Al0.8125In0.1875As/In0.9375Al0.0625As0.3125P0.6875 heterostructure, strained to InP (001) by HSE06 with spin–orbit coupling -> conduction-band edge of In0.9375Al0.0625As0.3125P0.6875 above that of Al0.8125In0.1875As -0.547 eV, valence-band edge of Al0.8125In0.1875As above that of In0.9375Al0.0625As0.3125P0.6875 -0.0569 eV, calculated band gap E_g of Al0.8125In0.1875As 1.75 eV, calculated band gap E_g of In0.9375Al0.0625As0.3125P0.6875 1.15 eV
Y0.5La0.5ScO3/PbSnO3 heterostructure, strained to BaTiO3 (001) by a dielectric-dependent hybrid with spin–orbit coupling (remark: this method failed a lab check: barrier for electrons) -> conduction-band edge of PbSnO3 above that of Y0.5La0.5ScO3 -2.74 eV
InAs/In0.8125Ga0.1875As on InP(001) by HSE06 with spin–orbit coupling -> conduction-band edge of In0.8125Ga0.1875As above that of InAs 0.0508 eV, valence-band edge of InAs above that of In0.8125Ga0.1875As 0.0521 eV, calculated band gap E_g of InAs 0.319 eV, calculated band gap E_g of In0.8125Ga0.1875As 0.421 eV
In0.1875Al0.8125As0.0625P0.9375/In0.5625Al0.375Ga0.0625P heterostructure, strained to AlAs (001) by HSE06 with spin–orbit coupling -> conduction-band edge of In0.5625Al0.375Ga0.0625P above that of In0.1875Al0.8125As0.0625P0.9375 0.383 eV, valence-band edge of In0.1875Al0.8125As0.0625P0.9375 above that of In0.5625Al0.375Ga0.0625P -0.117 eV, calculated band gap E_g of In0.1875Al0.8125As0.0625P0.9375 1.96 eV, calculated band gap E_g of In0.5625Al0.375Ga0.0625P 2.22 eV
InAs0.9375P0.0625/InP on InP(001) by HSE06 with spin–orbit coupling -> conduction-band edge of InP above that of InAs0.9375P0.0625 0.438 eV, valence-band edge of InAs0.9375P0.0625 above that of InP 0.558 eV, calculated band gap E_g of InAs0.9375P0.0625 0.388 eV, calculated band gap E_g of InP 1.38 eV
Ge/Si0.375Ge0.5625Sn0.0625 on Ge(001) by HSE06 with spin–orbit coupling -> conduction-band edge of Si0.375Ge0.5625Sn0.0625 above that of Ge -0.114 eV, valence-band edge of Ge above that of Si0.375Ge0.5625Sn0.0625 0.174 eV, calculated band gap E_g of Ge 0.716 eV, calculated band gap E_g of Si0.375Ge0.5625Sn0.0625 0.775 eV
β-In0.25Al0.75GaO3/β-Ga2O3 heterostructure, strained to β-In0.25Al0.75GaO3 (010) by a dielectric-dependent hybrid with spin–orbit coupling -> conduction-band edge of β-Ga2O3 above that of β-In0.25Al0.75GaO3 -0.518 eV, calculated band gap E_g of β-In0.25Al0.75GaO3 5.55 eV, calculated band gap E_g of β-Ga2O3 5.05 eV
In0.3125Ga0.6875Sb/In0.1875Al0.8125Sb on GaSb(001) by HSE06 with spin–orbit coupling -> conduction-band edge of In0.1875Al0.8125Sb above that of In0.3125Ga0.6875Sb 0.552 eV, valence-band edge of In0.3125Ga0.6875Sb above that of In0.1875Al0.8125Sb 0.404 eV, calculated band gap E_g of In0.3125Ga0.6875Sb 0.351 eV, calculated band gap E_g of In0.1875Al0.8125Sb 1.31 eV
Cd0.6875Zn0.3125Se/Cd0.75Mg0.25S0.8125Se0.125Te0.0625 heterostructure, strained to InP (001) by HSE06 with spin–orbit coupling -> conduction-band edge of Cd0.75Mg0.25S0.8125Se0.125Te0.0625 above that of Cd0.6875Zn0.3125Se 0.196 eV, valence-band edge of Cd0.6875Zn0.3125Se above that of Cd0.75Mg0.25S0.8125Se0.125Te0.0625 0.421 eV, calculated band gap E_g of Cd0.6875Zn0.3125Se 1.56 eV, calculated band gap E_g of Cd0.75Mg0.25S0.8125Se0.125Te0.0625 2.17 eV
In0.5625Al0.0625Ga0.375As/InP0.75As0.25 heterostructure, strained to InP (001) by HSE06 with spin–orbit coupling -> conduction-band edge of InP0.75As0.25 above that of In0.5625Al0.0625Ga0.375As 0.151 eV, valence-band edge of In0.5625Al0.0625Ga0.375As above that of InP0.75As0.25 0.252 eV, calculated band gap E_g of In0.5625Al0.0625Ga0.375As 0.691 eV, calculated band gap E_g of InP0.75As0.25 1.09 eV
KTaO3/BaSn0.75Ti0.25O3 on KNbO3(001) by a dielectric-dependent hybrid with spin–orbit coupling (remark: this method failed a lab check: barrier for electrons) -> conduction-band edge of BaSn0.75Ti0.25O3 above that of KTaO3 0.604 eV
In0.6875Al0.125Ga0.1875As0.125P0.875/Al0.3125In0.6875As heterostructure, strained to In0.625Al0.375As (001) by HSE06 with spin–orbit coupling -> conduction-band edge of Al0.3125In0.6875As above that of In0.6875Al0.125Ga0.1875As0.125P0.875 -0.193 eV, valence-band edge of In0.6875Al0.125Ga0.1875As0.125P0.875 above that of Al0.3125In0.6875As -0.163 eV, calculated band gap E_g of In0.6875Al0.125Ga0.1875As0.125P0.875 1.35 eV, calculated band gap E_g of Al0.3125In0.6875As 0.990 eV
Al0.375Ga0.625N/Al0.1875Ga0.8125N on GaN(0001) by HSE06 with spin–orbit coupling -> conduction-band edge of Al0.1875Ga0.8125N above that of Al0.375Ga0.625N -0.220 eV, calculated band gap E_g of Al0.375Ga0.625N 3.88 eV, calculated band gap E_g of Al0.1875Ga0.8125N 3.57 eV
Zn0.8125Hg0.1875Se/Ge heterostructure, strained to Ge (110) by HSE06 with spin–orbit coupling (remark: this method failed a lab check: barrier for electrons) -> conduction-band edge of Ge above that of Zn0.8125Hg0.1875Se 0.190 eV
GaAs/In0.5Al0.5As0.625P0.375 heterostructure, strained to In0.5Al0.5As0.3125P0.6875 (110) by HSE06 with spin–orbit coupling -> conduction-band edge of In0.5Al0.5As0.625P0.375 above that of GaAs 0.448 eV, valence-band edge of GaAs above that of In0.5Al0.5As0.625P0.375 0.398 eV, calculated band gap E_g of GaAs 1.03 eV, calculated band gap E_g of In0.5Al0.5As0.625P0.375 1.87 eV
InAs/Zn0.5Cd0.5Se0.5625Te0.4375 heterostructure, strained to GaSb (110) by HSE06 with spin–orbit coupling (remark: this method failed a lab check: barrier for electrons) -> conduction-band edge of Zn0.5Cd0.5Se0.5625Te0.4375 above that of InAs 0.699 eV
Ge/Al0.75Ga0.25As on Ge(110) by HSE06 with spin–orbit coupling (remark: this method failed a lab check: barrier for electrons) -> conduction-band edge of Al0.75Ga0.25As above that of Ge 0.145 eV
GaSb/In0.9375Al0.0625As0.5Sb0.5 heterostructure, strained to InAs (001) by HSE06 with spin–orbit coupling -> conduction-band edge of In0.9375Al0.0625As0.5Sb0.5 above that of GaSb -0.577 eV, valence-band edge of GaSb above that of In0.9375Al0.0625As0.5Sb0.5 0.161 eV, calculated band gap E_g of GaSb 0.610 eV, calculated band gap E_g of In0.9375Al0.0625As0.5Sb0.5 0.195 eV
InSb0.25As0.75/Ga0.25In0.75As heterostructure, strained to InAs (001) by HSE06 with spin–orbit coupling -> conduction-band edge of Ga0.25In0.75As above that of InSb0.25As0.75 -0.0577 eV, valence-band edge of InSb0.25As0.75 above that of Ga0.25In0.75As 0.221 eV, calculated band gap E_g of InSb0.25As0.75 0.0625 eV, calculated band gap E_g of Ga0.25In0.75As 0.226 eV
In0.75Ga0.25P/In0.625Ga0.375As on InP(001) by HSE06 with spin–orbit coupling -> conduction-band edge of In0.625Ga0.375As above that of In0.75Ga0.25P -0.419 eV, valence-band edge of In0.75Ga0.25P above that of In0.625Ga0.375As -0.382 eV, calculated band gap E_g of In0.75Ga0.25P 1.34 eV, calculated band gap E_g of In0.625Ga0.375As 0.536 eV
In0.5Ga0.5As0.625P0.375/Al0.5In0.5As heterostructure, strained to InP (001) by HSE06 with spin–orbit coupling -> conduction-band edge of Al0.5In0.5As above that of In0.5Ga0.5As0.625P0.375 0.320 eV, valence-band edge of In0.5Ga0.5As0.625P0.375 above that of Al0.5In0.5As 0.178 eV, calculated band gap E_g of In0.5Ga0.5As0.625P0.375 0.931 eV, calculated band gap E_g of Al0.5In0.5As 1.43 eV
Ga0.5In0.5As/In0.75Ga0.25As0.3125P0.6875 heterostructure, strained to InP (001) by HSE06 with spin–orbit coupling -> conduction-band edge of In0.75Ga0.25As0.3125P0.6875 above that of Ga0.5In0.5As 0.197 eV, valence-band edge of Ga0.5In0.5As above that of In0.75Ga0.25As0.3125P0.6875 0.242 eV, calculated band gap E_g of Ga0.5In0.5As 0.652 eV, calculated band gap E_g of In0.75Ga0.25As0.3125P0.6875 1.09 eV
PbSnO3/Ba0.5Pb0.5SnO3 on Ba0.5Pb0.5SnO3(001) by a dielectric-dependent hybrid with spin–orbit coupling (remark: this method failed a lab check: barrier for electrons) -> conduction-band edge of Ba0.5Pb0.5SnO3 above that of PbSnO3 -0.496 eV
In0.125Ga0.875As/In0.25Ga0.75As on GaAs(001) by HSE06 with spin–orbit coupling -> conduction-band edge of In0.25Ga0.75As above that of In0.125Ga0.875As -0.0918 eV, valence-band edge of In0.125Ga0.875As above that of In0.25Ga0.75As -0.0478 eV, calculated band gap E_g of In0.125Ga0.875As 1.09 eV, calculated band gap E_g of In0.25Ga0.75As 0.950 eV
GaP0.1875As0.8125/AlAs heterostructure, strained to GaAs (001) by HSE06 with spin–orbit coupling -> conduction-band edge of AlAs above that of GaP0.1875As0.8125 -0.0131 eV, valence-band edge of GaP0.1875As0.8125 above that of AlAs 0.525 eV, calculated band gap E_g of GaP0.1875As0.8125 1.46 eV, calculated band gap E_g of AlAs 1.97 eV
Cd0.25Mg0.75Se0.6875Te0.3125/Mg0.75Hg0.25Se heterostructure, strained to Mg0.75Hg0.25Se (001) by HSE06 with spin–orbit coupling -> conduction-band edge of Mg0.75Hg0.25Se above that of Cd0.25Mg0.75Se0.6875Te0.3125 -0.554 eV, valence-band edge of Cd0.25Mg0.75Se0.6875Te0.3125 above that of Mg0.75Hg0.25Se 0.456 eV, calculated band gap E_g of Cd0.25Mg0.75Se0.6875Te0.3125 2.21 eV, calculated band gap E_g of Mg0.75Hg0.25Se 2.11 eV
AlSb0.8125As0.1875/GaSb heterostructure, strained to In0.875Ga0.125As (001) by HSE06 with spin–orbit coupling -> conduction-band edge of GaSb above that of AlSb0.8125As0.1875 -0.202 eV, valence-band edge of AlSb0.8125As0.1875 above that of GaSb -0.591 eV, calculated band gap E_g of AlSb0.8125As0.1875 1.45 eV, calculated band gap E_g of GaSb 0.656 eV
Ga0.625Al0.375N/AlN heterostructure, strained to AlN (0001) by HSE06 with spin–orbit coupling -> conduction-band edge of AlN above that of Ga0.625Al0.375N 0.968 eV, calculated band gap E_g of Ga0.625Al0.375N 4.13 eV, calculated band gap E_g of AlN 5.64 eV
MgSe0.5625S0.4375/Zn0.4375Hg0.5625Se heterostructure, strained to InP (001) by HSE06 with spin–orbit coupling -> conduction-band edge of Zn0.4375Hg0.5625Se above that of MgSe0.5625S0.4375 -1.73 eV, valence-band edge of MgSe0.5625S0.4375 above that of Zn0.4375Hg0.5625Se -1.30 eV, calculated band gap E_g of MgSe0.5625S0.4375 3.73 eV, calculated band gap E_g of Zn0.4375Hg0.5625Se 0.690 eV
AlAs0.8125P0.1875/Al0.75Ga0.25As on GaAs(001) by HSE06 with spin–orbit coupling -> conduction-band edge of Al0.75Ga0.25As above that of AlAs0.8125P0.1875 0.224 eV, valence-band edge of AlAs0.8125P0.1875 above that of Al0.75Ga0.25As -0.222 eV, calculated band gap E_g of AlAs0.8125P0.1875 1.96 eV, calculated band gap E_g of Al0.75Ga0.25As 1.96 eV
β-Al0.75In0.5Ga0.75O3/β-In0.25Al0.75GaO3 heterostructure, strained to β-Ga2O3 (−201) by a dielectric-dependent hybrid with spin–orbit coupling -> conduction-band edge of β-In0.25Al0.75GaO3 above that of β-Al0.75In0.5Ga0.75O3 0.326 eV, calculated band gap E_g of β-Al0.75In0.5Ga0.75O3 4.97 eV, calculated band gap E_g of β-In0.25Al0.75GaO3 5.53 eV
GaSb/In0.8125Al0.1875As0.3125Sb0.6875 heterostructure, strained to GaSb (001) by HSE06 with spin–orbit coupling -> conduction-band edge of In0.8125Al0.1875As0.3125Sb0.6875 above that of GaSb -0.269 eV, valence-band edge of GaSb above that of In0.8125Al0.1875As0.3125Sb0.6875 0.0301 eV, calculated band gap E_g of GaSb 0.589 eV, calculated band gap E_g of In0.8125Al0.1875As0.3125Sb0.6875 0.351 eV